Calculated properties

Compound	Space group	Method	Result
tetragonal copper gold germanide Cu2Au3Ge	P4/mmm, No. 123	r²SCAN	interband part of Im ε(ω) at a photon energy of 3 eV 9.4; interband part of Im ε(ω) at a photon energy of 5 eV 5.6
tetragonal hafnium zirconium titanium nitride Hf2ZrTiN	P4/mmm, No. 123	r²SCAN	interband part of Im ε(ω) at a photon energy of 0.5 eV 57; interband part of Im ε(ω) at a photon energy of 0.75 eV 42; interband part of Im ε(ω) at a photon energy of 1 eV 30; interband part of Im ε(ω) at a photon energy of 1.25 eV 23; interband part of Im ε(ω) at a photon energy of 1.5 eV 21; interband part of Im ε(ω) at a photon energy of 2 eV 21